Calculations on YbNi2Si2 [I4/mmm] (+1.5% biaxial strain in the (100) plane, other dimensions held) with MACE-MPA-0 (machine-learned potential) yield a strain energy Es of 5.303 meV/atom and a half-trace of the in-plane stress tensor (compression negative) of 3.619 GPa. Calculations on Sn2Ge3SiN8 [R3m] (-1.5% uniaxial strain along [0001]) with DFT (r2SCAN) yield a strain energy Es of 3.311 meV/atom and a σ_uniaxial (tensile > 0) of -6.630 GPa. With DFT-PBEsol, we obtain for rhombohedral Al2PSb [R3m, No. 160] (+0.75% uniaxial strain along [0001]) a strain energy Es of 0.498 meV/atom and a σ_uniaxial (tensile > 0) of 0.868 GPa. Calculations on rhombohedral BSiPN4 [R3, No. 146] (+4.5% biaxial strain in the (10-10) plane, other dimensions held) with PET-MAD-S 1.6+D3(BJ) (machine-learned potential) yield a strain energy Es of 69.35 meV/atom and a half-trace of the in-plane stress tensor (compression negative) of 19.45 GPa.